DFT results

AM05 gives Pb₂NiPdLa₂ [P6̄m2] a V/N of 24 Å³ per atom.